DFT results

ordered In₀.₅Ga₀.₅N [Cm, #8] was studied in DFT (PBEsol), where its unit-cell edge length a equals 22.64 Å, its length of lattice vector b equals 3.349 Å, its unit-cell parameter c equals 5.833 Å, its mass density equals 6.606 g/cm3, its mean nearest-neighbour (NN) spacing equals 2.002 Å and its β (conventional cell) equals 104.9 degrees.

Within DFT-LDA, TiV4Si3 [I4/mcm] (+3% biaxial strain in the (001) plane, other dimensions held) is found to have a theoretical bandgap energy of 0.00 eV.

Ag₃AlGa₂S₃Se₃ [Cm, #8] was studied in r²SCAN+D3(BJ), where its V/N equals 22.2 Å³ per atom.

Within DFT (PBEsol), MnFe₂Ni₉ [P3̄m1, #164] ((0001) biaxial strain, ε = +3%) is found to have a unit-cell edge length a of 5.090 Å, a unit-cell parameter c of 5.956 Å, a mass density of 8.634 g/cm3, a mean nearest-neighbour (NN) spacing of 2.460 Å, a shortest Ni–neighbor distance in the first coordination shell of 2.454 Å and a longest Ni–neighbour distance in the first coordination sphere of 2.566 Å.

Within r2SCAN meta-GGA, SrCaHf₂O₆ [Fm3̄m, #225] (remark: doubtful) is found to have a hole effective mass (harmonic mean over directions) of 1.249 m_0.

A 2D slab of GeSc₂S₄ was studied in PET-OMAD-S (machine-learned potential), where its mean 2D Young's modulus equals 117.8 N/m.

Within DFT (PBE), a sheet of BiSbS3 is found to have a hole effective mass (harmonic mean over directions) of 1.557 m_0.

Within DFT (PBEsol), orthorhombic Co₂P (-0.75% [001] uniaxial strain) (remark: doubtful) is found to have a DOS near E_F (about ±0.4 eV) of 0.935 states/eV per atom.